[r2SCAN+rVV10] (101) surface of α-cristobalite SiO2 bearing 2.4 trimethylsiloxy and 2.4 OH groups per square nanometer, Si atom (in F2Si; bonded to 2 F, and to C and Si of the surface) of reacted SiF2 (turned into CH3F2Si (with CH3 from the slab, on Si)), coverage 0.61 per nm² (remark: one of several forms of this termination; other products may be lower): minimum Si–F bond length = 1.60 angstrom, max. Si-F bond distance = 1.62 angstrom, Si–C bond length to the surface = 1.84 angstrom, Si–Si bond length to the surface = 2.37 angstrom, vertical offset Δz from the highest non-H atom of the pre-adsorption surface = -1.2 angstrom